{"formula": "amorphous Al2O3 with 7.2 OH per 100 Å² of surface", "case": "reaction O-H* + Ru(tmm)(CO)3 → O-Ru(CO)3(tmm·H)* (Ru(tmm)(CO)3 = tricarbonyl(trimethylenemethane)ruthenium) at a full inhibitor layer of acetic acid (bound by AcOH + OH* → C2H3O2* + H2O; 5.4 per nm²), less one molecule per cell,, 1.11 nm² supercell, gas pressure 10 Pa", "xc": "transition-state theory on r2SCAN+rVV10", "remark": "not checked against measurements; one patch of a glass that a learned potential made; the reference layer relaxed to a lower form; the slab has a lower form; with estimated vibrations", "log10 of the prefactor of the reaction from the adsorbed state in s⁻¹ (250 °C)": 12.0, "log10 of the rate constant of the reaction from the adsorbed state in s⁻¹ (250 °C)": -5.5}
{"formula": "tetragonal HfSiO4", "sg": "I41/amd", "case": "V_O, net spin moment: 1 μB for charge +1, 0 μB for charge 0", "xc": "HSE06 + one-dimensional multiphonon theory", "remark": "one charge is never the lowest (negative U); other routes probably dominate; such values missed their lab check badly, and real capture can be far faster", "direct multiphonon capture cross-section at 300 K (hole capture at charge 0) [cm²]": 8.9e-24, "direct multiphonon capture cross-section at 150 K (hole capture at charge 0) [cm²]": 1.5e-24, "direct multiphonon capture cross-section at 450 K (hole capture at charge 0) [cm²]": 5.2e-23, "direct multiphonon capture coefficient at 300 K (hole capture at charge 0) [cm³/s]": 5.5e-17, "activation energy of the capture cross-section near 300 K (hole capture at charge 0) [eV]": 0.10}